Relaxed structures from a DFT study of As on Ga's site at the perfect screw dislocation in GaAs (F-43m)

They can include metastable forms and reference structures, such as a clean host or a free molecule. Learned potentials proposed many of the starting structures, and made any amorphous part.

The defect in the dipole's cell (As289Ga287, charge +2), relaxed in r2SCAN:
576
Lattice="21.2493 -19.6576 2.0034 20.655 19.6576 -2.0062 0 0 16.0337" pbc="T T T"
Ga 30.106 10.235 -0.974
Ga 13.835 6.886 -0.674
As 13.84 9.343 -0.744
As 27.778 9.461 -0.746
As 25.455 6.199 -0.559
Ga 16.153 10.177 -0.595
Ga 23.118 10.266 -0.564
As 16.152 12.634 -0.56
Ga 25.429 13.558 -0.591
As 18.506 6.126 -0.502
Ga 20.812 6.971 -0.485
As 20.806 9.424 -0.527
As 23.112 12.72 -0.505
Ga 18.462 13.476 -0.472
Ga 18.533 3.675 -0.357
As 18.438 15.93 -0.325
Ga 20.74 16.785 -0.295
Ga 16.427 0.381 -0.041
Ga 40.732 0.403 0.029
As 20.661 19.233 -0.029
Ga 5.791 0.479 0.113
As 25.699 -3.657 0.397
Ga 14.124 -2.956 0.384
As 5.689 2.919 0.387
Ga 36.004 3.618 0.417
Ga 28.023 -2.859 0.486
As 33.675 2.743 0.564
Ga 8.005 3.69 0.623
As 11.855 -3.884 0.694
As 8.009 6.157 0.738
As 30.401 -6.955 0.845
Ga 11.813 -6.298 0.772
Ga 31.29 6.95 0.895
As 10.334 9.395 0.988
As 31.29 9.404 0.977
As 9.461 -6.97 1.119
Ga 10.329 6.931 1.067
Ga 32.705 -6.151 1.194
As 28.954 6.211 1.224
Ga 12.662 10.172 1.21
As 32.685 -3.647 1.276
As 12.726 2.781 1.333
Ga 28.916 3.778 1.313
Ga 26.611 10.282 1.295
As 15.014 6.09 1.376
As 17.321 9.38 1.426
As 24.291 9.46 1.424
As 26.616 12.741 1.365
Ga 14.979 13.449 1.428
Ga 7.042 -2.769 1.528
Ga 15.027 3.632 1.523
As 21.982 6.162 1.528
Ga 17.326 6.924 1.478
Ga 24.288 7.008 1.455
Ga 19.632 10.22 1.477
As 19.623 12.674 1.527
Ga 21.933 13.516 1.523
As 4.74 -3.641 1.586
Ga 35.026 -2.924 1.582
As 26.627 2.937 1.58
As 10.713 -0.571 1.661
As 19.705 2.852 1.684
Ga 21.999 3.71 1.669
As 21.899 15.968 1.68
As 34.857 -0.477 1.909
Ga 12.946 0.366 1.921
Ga 26.613 0.506 1.909
As 17.504 -0.454 2.028
As 24.368 -0.394 1.995
Ga 2.286 0.437 2.005
Ga 19.793 0.407 1.976
Ga 37.208 0.377 2.009
As 6.959 -0.335 2.096
As 20.011 -16.805 2.29
Ga 22.316 -15.953 2.308
As 22.202 -3.688 2.297
Ga 17.57 -2.904 2.279
Ga 24.502 -2.839 2.337
As 22.286 -13.5 2.445
As 19.925 -6.986 2.446
As 15.271 -3.755 2.406
As 37.169 2.816 2.38
Ga 4.537 3.727 2.409
Ga 17.634 -12.74 2.488
Ga 24.598 -12.667 2.521
As 17.622 -10.284 2.541
Ga 19.937 -9.443 2.494
Ga 15.281 -6.208 2.54
Ga 22.235 -6.145 2.453
As 15.311 -13.582 2.582
As 24.592 -10.207 2.552
As 26.905 -6.913 2.614
As 29.25 -3.651 2.631
Ga 10.613 -2.916 2.613
Ga 26.905 -9.374 2.687
As 9.176 3.009 2.725
Ga 32.511 3.609 2.711
Ga 12.968 -9.48 2.755
As 12.969 -7.032 2.772
Ga 29.237 -6.135 2.799
As 32.458 6.075 2.828
As 30.007 0.502 3.048
Ga 30.111 10.245 3.035
Ga 9.077 0.604 3.07
As 11.522 6.104 3.139
As 33.915 -7.026 3.195
Ga 8.289 -6.101 3.188
Ga 11.524 3.636 3.233
As 30.123 2.942 3.296
Ga 13.838 6.915 3.336
Ga 27.775 7.002 3.273
As 13.829 9.379 3.265
As 27.784 9.456 3.266
As 8.315 -3.632 3.363
Ga 31.536 -2.969 3.352
Ga 16.148 10.19 3.412
Ga 23.114 10.258 3.444
As 16.142 12.648 3.445
Ga 25.425 13.549 3.409
As 18.498 6.115 3.505
As 25.458 6.197 3.454
Ga 20.805 6.963 3.523
As 20.802 9.416 3.48
As 23.11 12.711 3.501
Ga 18.454 13.485 3.537
As 36.217 -3.75 3.564
Ga 3.546 -2.835 3.649
As 16.215 2.809 3.587
Ga 25.458 3.753 3.589
Ga 38.523 -2.904 3.694
As 23.171 2.892 3.693
Ga 18.521 3.66 3.652
As 18.425 15.94 3.684
Ga 20.729 16.792 3.716
As 38.447 -0.453 3.946
As 27.86 -0.341 3.937
As 3.388 -0.396 3.991
As 20.965 -0.424 4.001
Ga 16.263 0.371 3.971
Ga 23.236 0.447 3.973
Ga 40.747 0.405 4
As 20.638 19.24 3.99
As 13.938 -0.485 4.071
Ga 5.656 0.436 4.076
Ga 33.883 0.406 4.06
As 23.482 -16.773 4.288
Ga 18.834 -15.995 4.324
As 18.738 -3.729 4.297
Ga 21.035 -2.873 4.271
Ga 18.76 -6.184 4.443
As 25.695 -3.629 4.41
Ga 14.079 -2.929 4.391
As 5.711 2.904 4.396
Ga 36.001 3.641 4.448
As 18.803 -13.541 4.471
As 25.762 -13.477 4.531
Ga 21.119 -12.697 4.458
As 21.107 -10.239 4.5
Ga 23.423 -9.401 4.54
As 16.451 -7.028 4.529
As 23.414 -6.938 4.483
Ga 28.02 -2.835 4.511
As 31.645 -0.602 4.455
Ga 14.143 -12.778 4.636
Ga 16.455 -9.483 4.563
Ga 25.73 -6.104 4.577
As 33.682 2.801 4.644
Ga 28.076 -12.662 4.704
As 14.139 -10.325 4.708
As 28.075 -10.207 4.712
As 11.745 -3.666 4.679
Ga 7.999 3.828 4.684
Ga 11.76 -6.15 4.772
As 7.988 6.25 4.761
Ga 30.402 -9.439 4.943
As 30.41 -6.978 4.864
Ga 31.28 6.936 4.906
As 10.338 9.407 4.999
As 31.287 9.394 4.979
As 9.451 -6.951 5.134
Ga 10.333 6.946 5.074
Ga 32.759 -6.3 5.195
As 28.962 6.147 5.23
Ga 12.663 10.179 5.25
As 32.805 -3.868 5.283
Ga 26.6 10.286 5.296
As 12.719 2.731 5.371
Ga 28.92 3.691 5.414
As 15.009 6.073 5.379
As 17.319 9.377 5.429
As 24.287 9.454 5.432
As 26.6 12.737 5.373
Ga 14.982 13.444 5.449
Ga 7.061 -2.812 5.502
Ga 15.024 3.608 5.538
As 21.978 6.161 5.536
Ga 17.321 6.918 5.485
Ga 24.283 7.003 5.467
Ga 19.631 10.22 5.483
As 19.626 12.676 5.529
Ga 21.938 13.522 5.527
As 4.746 -3.657 5.585
Ga 35.084 -2.951 5.588
As 26.613 2.93 5.61
Ga 9.042 0.551 5.676
As 19.703 2.852 5.689
Ga 21.998 3.711 5.677
As 21.91 15.977 5.681
As 35.116 -0.5 5.93
As 17.501 -0.462 5.974
As 6.833 -0.393 6.027
As 24.428 -0.385 5.996
Ga 2.28 0.438 6.048
Ga 19.78 0.404 5.951
Ga 37.372 0.381 6.012
Ga 26.711 0.509 5.961
Ga 12.851 0.326 6.135
As 20.008 -16.808 6.292
Ga 22.313 -15.96 6.309
As 22.206 -3.684 6.311
Ga 17.56 -2.909 6.272
As 15.263 -3.764 6.385
Ga 24.505 -2.829 6.363
As 37.197 2.814 6.384
Ga 4.534 3.725 6.389
As 22.287 -13.506 6.451
Ga 17.636 -12.73 6.5
Ga 24.6 -12.668 6.529
Ga 19.939 -9.438 6.505
As 19.927 -6.982 6.459
Ga 15.277 -6.217 6.533
Ga 22.238 -6.141 6.465
As 15.317 -13.566 6.608
As 17.624 -10.276 6.555
As 24.588 -10.212 6.559
As 26.898 -6.935 6.619
As 29.231 -3.672 6.63
Ga 12.961 -9.486 6.729
Ga 26.906 -9.398 6.688
As 12.96 -7.032 6.718
As 9.171 2.864 6.657
Ga 29.219 -6.139 6.799
Ga 10.611 -3.018 6.826
Ga 32.432 3.66 6.793
As 32.462 6.116 6.85
As 31.65 -0.596 7.025
Ga 30.105 10.234 7.04
As 10.698 -0.593 7.085
As 11.507 6.097 7.142
Ga 8.267 -6.109 7.207
Ga 31.568 -3.034 7.19
Ga 11.479 3.634 7.208
Ga 27.765 7.018 7.25
As 33.913 -7.021 7.263
Ga 13.836 6.886 7.341
As 13.84 9.342 7.27
As 27.775 9.462 7.256
As 8.272 -3.654 7.402
As 30.131 2.868 7.357
Ga 16.152 10.177 7.421
Ga 25.428 13.56 7.421
As 18.504 6.126 7.514
As 25.457 6.19 7.459
Ga 20.811 6.971 7.532
As 20.805 9.425 7.489
Ga 23.116 10.268 7.45
As 16.152 12.634 7.455
As 23.111 12.722 7.51
Ga 18.461 13.476 7.544
As 36.219 -3.758 7.601
Ga 3.561 -2.825 7.649
As 16.238 2.816 7.603
Ga 25.456 3.744 7.626
Ga 38.52 -2.907 7.718
As 23.163 2.891 7.702
Ga 18.532 3.675 7.659
As 18.439 15.93 7.692
Ga 20.741 16.785 7.721
Ga 33.825 0.344 7.882
As 38.454 -0.459 8.007
As 3.485 -0.382 8.003
As 20.931 -0.419 7.997
As 27.79 -0.394 8.005
Ga 16.427 0.381 7.973
Ga 23.219 0.444 7.956
Ga 40.738 0.404 8.035
As 20.661 19.234 7.984
As 14.188 -0.507 8.058
Ga 5.791 0.48 8.129
As 23.476 -16.769 8.298
Ga 18.845 -15.986 8.334
As 18.721 -3.721 8.302
Ga 21.019 -2.868 8.274
As 25.693 -3.663 8.419
Ga 14.124 -2.956 8.399
Ga 29.977 0.574 8.369
As 5.689 2.919 8.403
Ga 35.994 3.621 8.442
As 18.81 -13.536 8.478
As 25.765 -13.476 8.542
Ga 21.122 -12.697 8.463
As 21.108 -10.243 8.507
Ga 23.421 -9.407 8.549
As 16.441 -7.014 8.538
As 23.408 -6.951 8.491
Ga 18.752 -6.176 8.451
Ga 28 -2.824 8.516
Ga 16.45 -9.469 8.573
Ga 25.72 -6.121 8.583
As 33.682 2.746 8.616
Ga 8.004 3.689 8.64
Ga 14.138 -12.74 8.651
Ga 28.072 -12.64 8.748
As 14.127 -10.281 8.718
As 28.075 -10.189 8.738
As 11.855 -3.885 8.709
Ga 11.813 -6.299 8.787
As 8.009 6.156 8.754
As 30.405 -6.958 8.868
Ga 31.284 6.971 8.917
Ga 30.408 -9.426 8.955
As 10.335 9.392 9.006
As 31.292 9.422 8.995
As 9.461 -6.971 9.133
Ga 10.328 6.93 9.084
Ga 32.717 -6.172 9.219
As 28.939 6.264 9.232
Ga 12.665 10.161 9.23
As 32.716 -3.687 9.312
As 12.726 2.781 9.35
Ga 28.94 3.847 9.317
Ga 26.609 10.289 9.301
As 15.014 6.091 9.393
As 17.32 9.381 9.443
As 24.291 9.463 9.438
As 26.615 12.746 9.376
Ga 14.982 13.442 9.447
Ga 7.041 -2.769 9.544
Ga 15.027 3.633 9.539
As 21.982 6.162 9.544
Ga 17.326 6.924 9.494
Ga 24.288 7.012 9.468
Ga 19.632 10.22 9.494
As 19.622 12.675 9.544
Ga 21.932 13.517 9.54
As 4.739 -3.64 9.601
Ga 35.045 -2.932 9.6
As 26.657 2.914 9.605
As 10.714 -0.571 9.677
As 19.702 2.853 9.701
Ga 21.996 3.709 9.686
As 21.898 15.969 9.699
As 34.928 -0.484 9.913
Ga 12.948 0.367 9.937
Ga 26.596 0.451 9.941
As 17.502 -0.452 10.044
As 24.338 -0.396 10.011
Ga 2.286 0.437 10.02
Ga 19.79 0.408 9.991
Ga 37.249 0.38 10.016
As 6.957 -0.335 10.113
As 20.013 -16.805 10.304
Ga 22.317 -15.953 10.322
As 22.192 -3.693 10.311
Ga 17.57 -2.903 10.296
As 15.271 -3.751 10.422
Ga 24.487 -2.838 10.353
As 37.184 2.819 10.392
Ga 4.537 3.727 10.425
As 22.286 -13.5 10.461
Ga 17.635 -12.738 10.505
Ga 24.598 -12.666 10.536
Ga 19.936 -9.444 10.51
As 19.922 -6.988 10.462
Ga 22.23 -6.147 10.468
As 15.316 -13.577 10.603
As 17.622 -10.282 10.558
As 24.592 -10.207 10.568
As 26.907 -6.913 10.63
Ga 15.282 -6.203 10.556
As 29.264 -3.636 10.64
Ga 10.614 -2.915 10.629
Ga 26.905 -9.371 10.702
As 9.176 3.009 10.742
Ga 32.483 3.664 10.741
Ga 12.97 -9.47 10.773
As 12.971 -7.024 10.788
Ga 29.235 -6.113 10.81
As 32.482 6.12 10.842
Ga 30.018 0.629 10.951
Ga 9.076 0.603 11.086
Ga 30.111 10.26 11.051
As 33.921 -7.044 11.218
Ga 8.289 -6.098 11.202
As 11.522 6.103 11.157
As 30.134 3.033 11.268
Ga 11.524 3.635 11.25
Ga 27.761 7.045 11.274
As 13.83 9.376 11.287
As 27.779 9.488 11.28
As 8.316 -3.63 11.378
Ga 31.571 -2.95 11.358
Ga 13.838 6.913 11.356
Ga 16.149 10.188 11.431
Ga 25.427 13.547 11.426
As 18.499 6.116 11.523
As 25.458 6.203 11.464
Ga 20.807 6.963 11.538
As 20.804 9.417 11.496
Ga 23.115 10.26 11.459
As 16.142 12.646 11.467
As 23.11 12.713 11.517
As 36.225 -3.758 11.586
As 16.214 2.811 11.605
Ga 25.465 3.753 11.576
Ga 18.454 13.484 11.556
Ga 38.527 -2.906 11.714
Ga 3.545 -2.836 11.666
As 23.173 2.897 11.707
Ga 18.52 3.661 11.669
As 18.424 15.94 11.706
Ga 20.728 16.792 11.737
As 27.913 -0.332 11.923
As 38.463 -0.454 11.965
As 3.385 -0.397 12.009
As 20.954 -0.422 12.021
Ga 16.265 0.373 11.989
Ga 33.951 0.379 12.044
Ga 40.758 0.404 12.019
Ga 23.221 0.451 11.983
As 20.635 19.24 12.015
As 13.939 -0.483 12.089
Ga 5.654 0.436 12.094
As 31.722 -0.582 12.242
As 23.483 -16.773 12.304
Ga 18.842 -15.992 12.339
As 18.738 -3.725 12.315
Ga 21.034 -2.871 12.286
As 25.686 -3.645 12.414
Ga 14.081 -2.926 12.408
As 5.71 2.904 12.413
As 18.807 -13.538 12.487
As 25.762 -13.477 12.547
Ga 21.121 -12.696 12.474
As 21.107 -10.24 12.516
As 16.456 -7.018 12.546
As 23.409 -6.944 12.497
Ga 18.763 -6.179 12.46
Ga 27.981 -2.776 12.468
Ga 36.017 3.649 12.456
Ga 16.463 -9.47 12.579
Ga 23.421 -9.404 12.555
Ga 25.722 -6.108 12.587
As 33.71 2.792 12.617
Ga 14.156 -12.75 12.65
Ga 28.075 -12.663 12.72
As 14.15 -10.303 12.725
As 28.074 -10.209 12.728
As 11.747 -3.661 12.696
Ga 7.998 3.827 12.701
Ga 11.762 -6.143 12.788
As 7.987 6.25 12.778
As 30.409 -6.979 12.874
Ga 31.29 6.963 12.906
Ga 30.4 -9.437 12.957
As 10.337 9.407 13.014
As 31.291 9.415 12.996
Ga 10.332 6.946 13.091
As 9.452 -6.939 13.151
Ga 32.76 -6.315 13.214
As 28.953 6.228 13.237
As 32.805 -3.894 13.288
Ga 28.91 3.794 13.296
Ga 12.662 10.177 13.272
Ga 26.601 10.289 13.321
As 12.719 2.732 13.388
As 15.009 6.072 13.399
As 17.32 9.376 13.448
As 24.287 9.458 13.449
As 26.601 12.739 13.395
Ga 7.062 -2.813 13.519
Ga 17.322 6.917 13.502
Ga 24.284 7.007 13.475
Ga 19.633 10.219 13.5
As 19.628 12.675 13.548
Ga 14.979 13.443 13.47
Ga 21.94 13.521 13.546
As 4.747 -3.659 13.602
Ga 35.077 -2.966 13.605
As 26.63 2.946 13.6
Ga 15.024 3.608 13.557
As 21.979 6.163 13.552
Ga 9.041 0.551 13.692
As 19.704 2.854 13.706
Ga 21.998 3.713 13.686
As 21.911 15.976 13.699
As 35.15 -0.509 13.94
Ga 26.686 0.507 13.858
As 17.501 -0.459 13.994
As 6.832 -0.393 14.043
As 24.415 -0.384 14.008
Ga 19.78 0.406 13.972
Ga 37.397 0.38 14.035
Ga 2.279 0.437 14.069
Ga 12.852 0.326 14.152
As 20.013 -16.807 14.309
Ga 22.317 -15.96 14.327
As 22.209 -3.682 14.328
Ga 17.563 -2.906 14.291
As 15.265 -3.759 14.403
Ga 24.509 -2.83 14.363
As 37.206 2.814 14.395
Ga 4.534 3.725 14.408
As 22.289 -13.505 14.468
Ga 17.643 -12.725 14.516
Ga 24.6 -12.668 14.546
Ga 19.943 -9.435 14.522
As 19.93 -6.979 14.476
Ga 22.24 -6.14 14.479
As 15.327 -13.557 14.619
As 17.629 -10.272 14.571
As 24.587 -10.213 14.575
As 26.894 -6.938 14.63
Ga 15.281 -6.211 14.551
As 29.208 -3.674 14.603
Ga 12.967 -9.472 14.744
Ga 26.905 -9.399 14.704
As 12.963 -7.022 14.735
As 9.17 2.864 14.674
Ga 32.509 3.67 14.723
Ga 29.213 -6.14 14.805
Ga 10.612 -3.017 14.844
As 31.704 -0.624 14.775
As 32.468 6.122 14.848
As 10.698 -0.593 15.103
Ga 8.268 -6.107 15.226
Ga 31.531 -3.052 15.157
Ga 11.478 3.634 15.225
As 11.506 6.098 15.159
As 33.911 -7.023 15.285
As 30.132 3.014 15.275
Ga 27.766 7.016 15.28
As 8.273 -3.652 15.42
Ga 29.805 0.66 15.478
As 36.21 -3.758 15.624
As 16.239 2.816 15.621
Ga 25.452 3.755 15.6
Ga 38.514 -2.908 15.738
Ga 3.562 -2.827 15.667
As 23.165 2.894 15.714
Ga 33.831 0.353 15.856
As 38.444 -0.46 16.043
As 3.486 -0.384 16.022
As 20.94 -0.417 16.019
As 27.756 -0.414 15.997
Ga 23.229 0.448 15.972
As 14.188 -0.507 16.077
As 23.476 -16.77 16.317
Ga 18.852 -15.984 16.35
As 18.726 -3.718 16.321
Ga 21.026 -2.866 16.292
As 18.813 -13.534 16.495
Ga 21.125 -12.695 16.481
As 21.11 -10.24 16.525
As 23.411 -6.947 16.508
Ga 18.756 -6.174 16.468
As 25.765 -13.476 16.559
Ga 16.454 -9.467 16.589
Ga 23.423 -9.405 16.565
As 16.444 -7.012 16.556
Ga 25.725 -6.12 16.596
Ga 14.146 -12.734 16.659
As 14.13 -10.277 16.732
Ga 28.072 -12.64 16.765
As 28.075 -10.188 16.754
Ga 30.408 -9.426 16.97
